| Formula | Space group | Functional | V/N [Å3/atom] |
|---|---|---|---|
| Ge1 Pb2 S2 Se2 Sn1 | Pm, #6 | SevenNet-0 (machine-learned potential) | 27.6 |